Computed values

| compound | system | functional | remark | Xe 3d5/2 core-level binding energy (CLBE, from the surface's pre-adsorption vacuum level, aligned to one measured peak) [eV] |
|---|---|---|---|---|
| bare GaAs(110) | Xe atom (no bond to the surface) of reacted XeF2 (split into Xe (with no bond to the surface), F (on Ga) and F (on As)), coverage 0.74 per nm² | r2SCAN ΔSCF on r2SCAN+rVV10 geometries | its lab check passed, but had no case like this; other products may be lower | 675.17 |
| Ge(100)-(2×1) with the dangling bond of every dimer atom saturated by one H | Xe atom (no bond to the surface) of reacted XeF2 (split into Xe (with no bond to the surface) and 2 × F (on Ge)), coverage 0.78 × 10¹⁴ cm⁻² | HSE06 ΔSCF on r2SCAN+rVV10 geometries | its lab check passed, but had no case like this; other products may be lower | 675.02 |